Calculated properties

* VNi2Ga [Fm-3m]: HSE06 density of states within about 0.4 eV of the Fermi level 0.489 states/eV per atom
* tetragonal Ti3Ir4In [P4/mmm], neutral titanium vacancy (site 2 of 3), 32 atoms per supercell: HSE06 density of states within about 0.4 eV of the Fermi level 0.317 states/eV per atom